cubic diamond (C), defect pair of a substitutional silicon atom and a substitutional boron atom, charge 0, spin 1/2, about C3v symmetry, nucleus: C with 4 C at 1.53 to 1.55 Å, 2.31 Å from the atom with the most spin, mean of 3 alike | HSE06 hybrid DFT | ¹³C hyperfine A-tensor eigenvalue closest to zero: 18.5 MHz | middle principal component of the carbon-13 HFC tensor (ordered by magnitude): 18.7 MHz | largest-magnitude principal value of the ¹³C hyperfine tensor: 36.3 MHz | core spin-polarisation contribution to the ¹³C Fermi contact term: -5.76 MHz